First-principles data

crystal	symmetry	functional	largest clamped film e31f [C/m²]	largest harvesting figure [GPa]
BeLiN2H5F4	Pna21, no. 33	DFT-r2SCAN	0.42	3.3
Ag3Ga2AlSe6	I-4	DFT-r2SCAN	0.30	1.0
Bi2Ba5O10	Cc, no. 9	DFT-r2SCAN	0.23	0.31
SmRb3P2S8	P21, no. 4	r²SCAN+rVV10 and r²SCAN	0.09	0.12
HgAg2GeSeS3	Cm, no. 8	DFT-r2SCAN	0.58	2.6
SeS2	C2, no. 5	r²SCAN+rVV10 and r²SCAN	0.61	5.0
Sr2NO6H3	P-62m, no. 189	DFT-r2SCAN	0.38	2.0
RbGa3Se2O6F6	P63mc, no. 186	DFT-r2SCAN	0.14	0.26